First-principles data

| Crystal | Symmetry | System | Functional | Remark | Result |
|---|---|---|---|---|---|
| Nb3W6Ta2Mo | Immm | - | HSE | - | density of states within about 0.4 eV of the Fermi level 0.511 states/eV per atom |
| Ag3AuIn8 | I4/m | - | DFT-LDA | doubtful | density of states within about 0.4 eV of the Fermi level 0.360 states/eV per atom |
| Ga3B5N6Sb2 | Pm | - | optPBE-vdW | - | density of states within about 0.4 eV of the Fermi level 0.123 states/eV per atom |
| hexagonal La5Sb3 | P63/mcm | - | WC | - | density of states within about 0.4 eV of the Fermi level 1.055 states/eV per atom |
| trigonal TaNb2MoCo8 | P3m1 | pressure: 10 GPa | rev-vdW-DF2 | - | density of states within about 0.4 eV of the Fermi level 1.462 states/eV per atom |
| orthorhombic Pd2SnSb | Amm2 | - | HSE | doubtful | density of states within about 0.4 eV of the Fermi level 0.298 states/eV per atom |
| Zr2FeSi3 | P63/mmc | - | HSE | - | density of states within about 0.4 eV of the Fermi level 0.488 states/eV per atom |
| orthorhombic NbW2MoS8 | Pmm2 | strained +2.4% in shear between [001] and [100] | rev-vdW-DF2 | - | density of states within about 0.4 eV of the Fermi level 0.298 states/eV per atom; energy relative to the unstrained cell 2.660 meV/atom; shear stress 1.977 GPa |
| trigonal Nb3Si5C8 | P3m1 | pressure: 9 GPa | HSE | - | density of states within about 0.4 eV of the Fermi level 0.247 states/eV per atom |
| rhombohedral Y3Cd2Al7 | R-3m | - | vdW-DF2 | - | density of states within about 0.4 eV of the Fermi level 0.405 states/eV per atom |
| filled skutterudite LaRu4Sb12 | - | under uniaxial strain of +0.75% in the [001] direction | r²SCAN | - | density of states within about 0.4 eV of the Fermi level 0.507 states/eV per atom; energy relative to the unstrained cell 0.765 meV/atom; uniaxial stress, positive in tension 1.389 GPa |
| Hf2MoSnTe6S2 | P2/m | - | HSE | - | density of states within about 0.4 eV of the Fermi level 0.226 states/eV per atom; spin polarisation near the Fermi level 19.75 %; largest spin moment on one atom 2.277 μB |
| In2Se | Pnnm | - | r²SCAN | - | density of states within about 0.4 eV of the Fermi level 0.292 states/eV per atom |
| tetragonal TiMoWO9 | P4mm | - | DFT-LDA | - | density of states within about 0.4 eV of the Fermi level 0.520 states/eV per atom; largest spin moment on one atom 0.002 μB |
| rhombohedral MnFeCo4Ga2 | R3m | +3.6% equibiaxial strain in (11-20) | r²SCAN | - | density of states within about 0.4 eV of the Fermi level 0.697 states/eV per atom; spin polarisation near the Fermi level -30.94 %; largest spin moment on one atom 3.320 μB; energy relative to the unstrained cell 32.14 meV/atom; mean in-plane stress, positive in tension 11.26 GPa |
| Ni3Pd3Sn2 | P21/m | +1.5% shear strain between [001] and [010] | SG4 | - | density of states within about 0.4 eV of the Fermi level 0.696 states/eV per atom; energy relative to the unstrained cell 0.657 meV/atom; shear stress 0.980 GPa |